DFT results

Crystal, Symmetry, System, Method, Remark, Result
wurtzite AlN, -, "Ca-Ti pair (CaAl–TiAl), charge 0", DFT (r2SCAN), -, Bader charge of one N atom 1.3 Å from the defect center -1.96 e; Bader charge of one N atom 2.0 Å from the defect center -2.17 e; Bader charge of one N atom 2.7 Å from the defect center -2.31 e; Bader charge of one N atom 2.8 Å from the defect center -2.31 e; Bader charge of one Al atom 2.8 Å from the defect center 2.40 e; average partial charge from Bader analysis of 2 nitrogen atoms 3.0 Å away from the defect center -2.15 e
wurtzite GaN, P6₃mc, "In-Zn pair (InGa–ZnGa), charge -1", DFT (r2SCAN), -, Bader charge of one N atom 1.3 Å from the defect center -1.59 e; Bader charge of one N atom 2.3 Å from the defect center -1.60 e; Bader charge of one N atom 2.5 Å from the defect center -1.61 e; Bader charge of one N atom 2.6 Å from the defect center -1.60 e; average partial charge from Bader analysis of 3 gallium atoms 2.8 Å away from the defect center 1.61 e; average partial charge from Bader analysis of 2 nitrogen atoms 3.3 Å away from the defect center -1.61 e
amorphous InGaZnO4 with 6.9 OH per nm², -, "N atom (in C8H18N2W; bonded to C and W) of the adsorbed product of the step O-H* + O-W(NtBu)2(NMe2)* → (O)2W(NtBu)2* + HNMe2 (earlier: W(NtBu)2(NMe2)2 binds at O-H and loses NMe2 as HNMe2), coverage 0.86 per nm²", r2SCAN on r2SCAN+rVV10 geometries, "one small patch, and a learned potential made the glass; the surface is metastable, as it has a lower form; the product may have lower forms", "initial-state Bader charge of N (no core hole) -1.19 e; QTAIM charge of N in the presence of the core hole, including the hole's charge -1.08 e; screening electrons gained by the adsorbate with the core hole (Bader count, which overstates charge transfer) 0.35"
clean Ru(0001), -, "N atom (bonded to C and W, and to 2 Ru of the surface) of intact adsorbed W(NtBu)2(NMe2)2, coverage 0.63 per nm²", r2SCAN on r2SCAN+rVV10 geometries, "partly dissociated, with a bond stretched by over 18%; at best metastable, as a reacted form is lower", "initial-state Bader charge of N (no core hole) -1.15 e; QTAIM charge of N in the presence of the core hole, including the hole's charge -1.14 e; screening electrons gained by the adsorbate with the core hole (Bader count, which overstates charge transfer) 0.85"
MIM structure with a monoclinic ZrO₂(010) dielectric and TiN(001) electrodes, -, N atom (bonded to 5 Ti at 2.05 to 2.15 Å and 1 Al at 2.32 Å; bonded to the added Al; in the electrode's outer plane) at Al on Zr's site (2.4 Å into the monoclinic ZrO2(010) from the electrode's outer plane) in a stack, DFT (r2SCAN), "one small model of the interface; the stack has a lower, rebuilt form; includes a wider rearrangement of the stack; the stack's own moments are left out", ground-state atoms-in-molecules (AIM) charge on N -1.82 e
"clean, distorted cubic TaN(100) surface", -, "surface N atom (bonded to 5 Ta, and to Si of the adsorbate; 0.6 Å below the adsorbate-free surface's top heavy atom) beside intact adsorbed SiH2(NHtBu)2, coverage 0.65 per nm²", r2SCAN on r2SCAN+rVV10 geometries, "the thin slab distorts; the surface is metastable, as it has a lower form", "initial-state Bader charge of N (no core hole) -2.02 e; QTAIM charge of N in the presence of the core hole, including the hole's charge -1.61 e"
(2×1)-reconstructed Si(100) surface with each dimer atom capped by one F, -, "N atom (bonded to 2 C and Zr; one of 2 alike) of intact adsorbed ZrCp(NMe2)3, coverage 0.85 per nm²", r2SCAN on r2SCAN+rVV10 geometries, "at best metastable, as a reacted form is lower", "initial-state Bader charge of N (no core hole) -1.28 e; QTAIM charge of N in the presence of the core hole, including the hole's charge -1.20 e; screening electrons gained by the adsorbate with the core hole (Bader count, which overstates charge transfer) 0.12; peak-to-peak variation of the initial-state nitrogen 1s shift among like atoms 0.29 eV"
hydroxylated (1̄11) face of monoclinic-phase ZrO₂ bearing 4.5 bridging OH groups per square nanometer, -, "N atom (bonded to 2 C and Hf, and to Zr of the surface; one of 2 alike) of intact adsorbed HfCp(NMe2)3, coverage 0.75 per nm²", r2SCAN on r2SCAN+rVV10 geometries, "partly dissociated, with a bond stretched by over 18%; at best metastable, as a reacted form is lower; a bond of the surface opens", "initial-state Bader charge of N (no core hole) -1.27 e; QTAIM charge of N in the presence of the core hole, including the hole's charge -1.20 e; screening electrons gained by the adsorbate with the core hole (Bader count, which overstates charge transfer) 0.19"
bare h-La₂O₃(0001), -, "N atom (bonded to 2 C and Hf, and to La of the surface; one of 3 alike) of intact adsorbed HfCp(NMe2)3, coverage 0.83 per nm²", r2SCAN on r2SCAN+rVV10 geometries, -, initial-state Bader charge of N (no core hole) -1.27 e
"hydroxylated monoclinic HfO2(001), with 7.6 bridging OH per nm²", -, "N atom (bonded to 2 C and Hf, and to Hf of the surface) of intact adsorbed HfCp(NMe2)3, coverage 0.95 per nm²", r2SCAN on r2SCAN+rVV10 geometries, "partly dissociated, with a bond stretched by over 18%; at best metastable, as a reacted form is lower", "initial-state Bader charge of N (no core hole) -1.29 e; QTAIM charge of N in the presence of the core hole, including the hole's charge -1.21 e; screening electrons gained by the adsorbate with the core hole (Bader count, which overstates charge transfer) 0.19"
(2×1)-reconstructed Si₀.₅Ge₀.₅(100) with each dimer atom capped by a single Cl, -, "N atom (in C8H24HfN4; bonded to 2 C and Hf; one of 3 alike) of reacted Hf(NMe2)4 (turned into C8H24ClHfN4 (with Cl from the slab, on Si)), coverage 0.82 per nm²", r2SCAN on r2SCAN+rVV10 geometries, one random arrangement of the alloy; other products may be lower, "initial-state Bader charge of N (no core hole) -1.28 e; QTAIM charge of N in the presence of the core hole, including the hole's charge -1.21 e; screening electrons gained by the adsorbate with the core hole (Bader count, which overstates charge transfer) 0.15; peak-to-peak variation of the initial-state nitrogen 1s shift among like atoms 0.28 eV"
clean β-Si₃N₄(0001) slab, -, "surface N atom (bonded to 2 Si, and to Ru of the adsorbate; 0.2 Å below the adsorbate-free surface's top heavy atom) beside intact adsorbed Ru(EtCp)2, coverage 0.67 per nm²", r2SCAN on r2SCAN+rVV10 geometries, "the surface is metastable, as it has a lower form; partly dissociated, with a bond stretched by over 18%", "initial-state Bader charge of N (no core hole) -2.06 e; QTAIM charge of N in the presence of the core hole, including the hole's charge -1.62 e"
NH₂-functionalized α-cristobalite SiO₂(101) (4.9 groups/nm²), -, "surface N atom (bonded to 2 H, and to O of the adsorbate; donating an H bond to N; 0.7 Å above the adsorbate-free surface's top heavy atom) beside reacted O3 (split into H2NO (with NH2 from the slab, with no bond to the surface) and O2 (on Si)), coverage 0.61 per nm²", r2SCAN on r2SCAN+rVV10 geometries, "one of several forms of this termination; the surface is metastable, as it has a lower form; other products may be lower", "initial-state Bader charge of N (no core hole) -0.45 e; QTAIM charge of N in the presence of the core hole, including the hole's charge -0.71 e"
"TiN(111), with a full layer of NH in the places of the next N", -, "surface N atom (bonded to H and 3 Ti, and to Si of the adsorbate; donating an H bond to I; 0.2 Å above the adsorbate-free surface's top heavy atom; one of 2 alike) beside reacted SiH2I2 (split into SiH2 (on N) and 2 × I (with no bond to the surface)), coverage 1.08 per nm²", r2SCAN on r2SCAN+rVV10 geometries, an idealized termination; other products may be lower, "initial-state Bader charge of N (no core hole) -1.83 e; QTAIM charge of N in the presence of the core hole, including the hole's charge -1.54 e"
a-Ta₂O₅ (4.7 OH/nm²), -, "N atom (in C12H29N3Ta; bonded to 2 C and Ta; one of 2 alike) of the adsorbed product of the step O-H* + Ta(NtBu)(NEt2)3 → O-Ta(NtBu)(NEt2)2* + HNEt2, coverage 0.79 per nm²", r2SCAN on r2SCAN+rVV10 geometries, "one small patch, and a learned potential made the glass; the surface is metastable, as it has a lower form; the product may have lower forms", "initial-state Bader charge of N (no core hole) -1.26 e; QTAIM charge of N in the presence of the core hole, including the hole's charge -1.18 e; screening electrons gained by the adsorbate with the core hole (Bader count, which overstates charge transfer) 0.14; peak-to-peak variation of the initial-state nitrogen 1s shift among like atoms 0.07 eV"
clean α-Al₂O₃(0001), -, "N atom (bonded to 2 C and Ta) of intact adsorbed Ta(NtBu)(NEt2)3, coverage 0.73 per nm²", r2SCAN on r2SCAN+rVV10 geometries, "partly dissociated, with a bond stretched by over 18%", "initial-state Bader charge of N (no core hole) -1.19 e; QTAIM charge of N in the presence of the core hole, including the hole's charge -1.15 e; screening electrons gained by the adsorbate with the core hole (Bader count, which overstates charge transfer) 0.15"